First-principles data

Within LDA against the same structure, hafnium zirconium nitride (HfZrN2) in R-3m, no. 166 (compare: structure) is found to have a LDA energy relative to the lower-energy structure reported for its trial of 25 meV atom⁻¹.